{"formula": "Ru2GeSi", "sg": "P21", "case": "+1.2% biaxial strain in the (010) plane", "xc": "PET-OMAD-S+D3(BJ) (machine-learned potential)", "volume [Å³ per atom]": 13.2}